compound & symmetry & functional & mixing energy relative to NbReSe4 and NbWSe4 in the Pm structure [meV atom⁻¹] \\
\hline
WReNb2Se8 & Cm, #8 & r²SCAN+D3(BJ) & -4.312 \\